Simulation summary

A surface Al atom (bonded to 5 O, and to O of the adsorbate; 1.9 Å below the adsorbate-free surface's top heavy atom) beside intact adsorbed SiPh(OMe)3 on OH-terminated amorphous Al₂O₃ (7.2 OH nm⁻²) (areal coverage of 0.45 per square nanometer) was studied in r2SCAN ΔSCF on r2SCAN+rVV10 geometries (remark: its lab check passed, but had no case like this; one small patch, and a learned potential made the glass; the surface is metastable, as it has a lower form), where its binding energy offset of the aluminum 2p3/2 photoemission peak from the substrate's own peak equals 0.78 eV, its Al 2p3/2 CLS in the initial-state approximation, relative to the substrate peak equals 0.67 eV and its ΔBE_final(Al 2p3/2) vs. substrate peak equals 0.11 eV.

An Al atom (bonded to 3 H and N, and to 3 Cu of the surface) of intact adsorbed AlH3(NEtMe2) on Cu(111) (clean surface) (areal coverage of 1.14 per square nanometer) was studied in r2SCAN ΔSCF on r2SCAN+rVV10 geometries (remark: not checked against measurements; at best metastable, as a reacted form is lower), where its core-level Al 2p3/2 binding-energy shift (relative to Al bonded to 3 H and N in gaseous AlH3(NEtMe2), after adding the adsorbate-free surface's work function) equals -0.25 eV, its initial-state part of the Al 2p3/2 shift (relative to Al bonded to 3 H and N in gaseous AlH3(NEtMe2), after adding the adsorbate-free surface's work function) equals 2.56 eV and its final-state (screening) part of the Al 2p3/2 shift (relative to Al bonded to 3 H and N in gaseous AlH3(NEtMe2), after adding the adsorbate-free surface's work function) equals -2.81 eV.

A surface Al atom (bonded to 3 N, and to C of the adsorbate; 0.1 Å above the adsorbate-free surface's top heavy atom) beside reacted AlEt3 (split into C4H10Al (on Al and N) and C2H5 (on Al)) on bare (101̄0) face of AlN (areal coverage of 1.08 per square nanometer) was studied in r2SCAN ΔSCF on r2SCAN+rVV10 geometries (remark: its lab check passed, but had no case like this; other products may be lower), where its binding energy offset of the aluminum 2p3/2 photoemission peak from the substrate's own peak equals -0.03 eV, its Al 2p3/2 CLS in the initial-state approximation, relative to the substrate peak equals -0.09 eV and its ΔBE_final(Al 2p3/2) vs. substrate peak equals 0.06 eV.

Within r2SCAN ΔSCF on r2SCAN+rVV10 geometries, an Al atom (in CH4AlO; bonded to O and C, and to 2 O of the surface) of the adsorbed product of the step O-AlMe2* + H2O → O-AlMe(OH)* + CH4 (earlier: AlMe3 monomer binds at O-H and loses Me as CH4) on hydroxylated (0001) surface of hexagonal La₂O₃ with 10.0 OH groups per nm² (areal coverage of 0.83 per square nanometer) (remark: not checked against measurements; one of several forms of this termination; the surface is metastable, as it has a lower form; the product may have lower forms; a little less sure, as it converged slowly) is found to have an Al 2p3/2 binding energy shift relative to Al bonded to 3 C in gas-phase trimethylaluminum of -2.34 eV and a final-state term of the Al 2p3/2 CLS (total minus initial-state part) relative to Al bonded to 3 C in gaseous AlMe3 of -1.14 eV.

Within r2SCAN ΔSCF on r2SCAN+rVV10 geometries, an Al atom (in C2H6Al; bonded to 2 C, and to 3 Ir of the surface) of the adsorbed product of the step AlHMe2 → AlMe2* + H* on Ir(111) (clean surface) (areal coverage of 0.98 per square nanometer) (remark: not checked against measurements; the product may have lower forms) is found to have a core-level Al 2p3/2 binding-energy shift (relative to Al bonded to H and 2 C in gaseous AlHMe2, after adding the adsorbate-free surface's work function) of -1.67 eV, an initial-state part of the Al 2p3/2 shift (relative to Al bonded to H and 2 C in gaseous AlHMe2, after adding the adsorbate-free surface's work function) of 1.61 eV and a final-state (screening) part of the Al 2p3/2 shift (relative to Al bonded to H and 2 C in gaseous AlHMe2, after adding the adsorbate-free surface's work function) of -3.28 eV.